First-principles data

PBE run on NbGe2 (P6222) finished: a-axis length = 5.005 angstrom, c-axis lattice parameter = 6.822 angstrom, ρ = 8.017 g/cc, mean nearest-neighbour (NN) spacing = 2.689 angstrom, separation of the closest pair of atoms = 2.683 angstrom; vs expt.: a = 4.977, c = 6.809 Å (C40), density = 8.295 g/cm³ (CrSi2 type, X-ray density)
PBEsol run on BeSiP2 (R3m), (11-20) surface, 7.2 Å film finished: surface energy = 1.05 J/m^2
PBEsol run on SrCaTi2O6 (I-42m), (100) surface, 10.8 Å film finished: VBM depth below vacuum = 6.33 eV
LDA run on WMoS3Se (P3m1), Nb substituting for W (site 1 of 2), 16.7% Nb (remark: doubtful) finished: total magnetization of the cell = 0.000 μB, maximum site-projected spin moment = 0.000 μB
PET-OMat-S+D3(BJ) (machine-learned potential) run on BiIn2SbTe6 (Cm) finished: lowest optical-branch frequency at the BZ center (negative for an imaginary mode) = 31.07 cm⁻¹
PET-OMAD-S (machine-learned potential) run on ZrTi3N4 (C2/m) finished: atomic volume = 9.9 Å3/atom
PBEsol run on hcp Al (P63/mmc), neutral Al vacancy, 36-atom cell, from the pure elements finished: defect formation enthalpy ΔHf = 0.82 eV; vs expt.: Al (phase not stated): vacancy formation energy = 0.66 eV (monovacancy formation enthalpy, positron annihilation)
PBE run on HfSiO4 (Cmmm), Sb substituting for Si, 1 in 4 (remark: doubtful) finished: total magnetization of the cell = 0.233 μB, maximum site-projected spin moment = 0.057 μB
PBEsol run on In3Ga2P3As2 (R3m) finished: lowest optical-branch frequency at the BZ center (negative for an imaginary mode) = 35.86 cm⁻¹
PET-OMat-S (machine-learned potential) run on AlGaSb2 (P-4m2) finished: bulk elastic modulus = 48 GPa
PBEsol run on TiNbC2 (R-3m), (11-20) surface, 6.2 Å film finished: electronic density of states near the Fermi level (within about 0.2 eV) = 0.571 states/eV per atom
rev-vdW-DF2 run on TaW (Pm-3m) finished: elastic-constant Debye temperature TD = 280.1 K
vdW-DF-C09 run on Pb3GeSi3C5 (P3m1), Bi substituting for Pb (site 1 of 3), 1 in 9 (remark: doubtful: it includes the strain energy of another functional's geometry) finished: substitution energy = 0.80 eV
SevenNet-l3i5 (machine-learned potential) run on GeSiO4 (P21), (001) surface, 21.1 Å film finished: surface energy = 1.42 J/m^2
PW91 run on Ni3Sn2Sb2 (C2/m), (110)-oriented surface, 11.4 Å film finished: electronic density of states near the Fermi level (within about 0.2 eV) = 0.543 states/eV per atom
PBEsol run on Pt2GeSi, (100)-oriented slab, about 7 Å thick ({110} on the underlying tetragonal axes), with Sn for the outermost Ge finished: vacuum work function = 4.41 eV